Calculated properties

TaNb3Bi4 in Pmm2 by GGA-PBE → first-shell Ta bond distance (max.) 2.897 Å
Ta2O5 in Pmmn, biaxially strained by -2.25% in the (100) plane by GGA-PBE → first-shell Ta bond distance (max.) 2.185 Å, out-of-plane strain ε⊥ for the (100) orientation 1.628 %
Ta2W3 in Fmmm by GGA-PBEsol → first-shell Ta bond distance (max.) 2.779 Å
Ta2Se5 in Cmmm, under 2 GPa by GGA-PBE → first-shell Ta bond distance (max.) 2.645 Å, relative volume variation -3.302 %
TaWCN in Pmm2 by GGA-PBEsol → first-shell Ta bond distance (max.) 2.219 Å
TaAs2 in C2/m, +1.6% biaxial strain in the (010) plane by GGA-PBEsol → first-shell Ta bond distance (max.) 3.340 Å, out-of-plane strain ε⊥ for the (010) orientation -0.998 %
ScTaAl2 in Pmn21, biaxially strained by -2% in the (001) plane by GGA-PBEsol → first-shell Ta bond distance (max.) 2.986 Å, out-of-plane strain ε⊥ for the (001) orientation 1.857 %
TaNb2VC2 in Cm, +3.6% uniaxial strain along [100] by r²SCAN → first-shell Ta bond distance (max.) 2.171 Å, mean strain normal to the load axis -1.131 %